Computed values

H4 Mn1 Ti1 (R-3m, No. 166) | r2SCAN meta-GGA | mass per unit volume 4.12 g/cc | energy relative to competing phases -9 meV per atom | energy of cohesion 3.18 eV/atom | N(EF) 0.20 per eV per atom